Calculated properties

Within HSE06 hybrid DFT, CaFe2O4-type BaGd2O4 is found to have a computed minimum direct energy gap of 4.68 eV and a computed band gap including spin-orbit coupling of 4.66 eV.
The (001) surface of TaCuSi [I4/mmm] was studied in r2SCAN meta-GGA, where its surface energy σ equals 2.05 J/m^2.
TbAl2Ge2 [P-3m1] was studied in r2SCAN meta-GGA, where its formation energy per atom equals -0.50 eV per atom.
Within phonons alone in r²SCAN, at 300 K, As3BeGa4Na2Ni [#160] (spin-orbit: if heavy) is found to have a phonon contribution to the electrical resistivity at 300 K at the r2SCAN level, with any spin-orbit coupling (SOC) correction included of 28.23 micro-ohm cm and an electronic mean free path ℓ at T = 300 K from r²SCAN, with any spin–orbit coupling correction included of 20.1 nm.